Simulation summary

Within PBE, the point defect P_Si in cubic C3GeSi4 (space group No. 215) (1 in every 32 substituted) is found to have a density of states within about 0.4 eV of the Fermi energy of 0.080 states/eV per atom.
Within PBEsol, tetragonal N5ScV4 (space group No. 123) is found to have a density of states within about 0.4 eV of the Fermi energy of 0.610 states/eV per atom.